Computed values

1. amorphous InGaZnO4 of low density (5.24 g/cm³), O atom (bonded to 2 In, 1 Ga and 1 Zn at 1.82 to 2.27 Å), defect-free, quenched sample 7: LAK on r2SCAN geometries (remark: such values missed their lab check; a learned potential made the glass) oxygen-17 quadrupolar coupling C_Q -3.88 MHz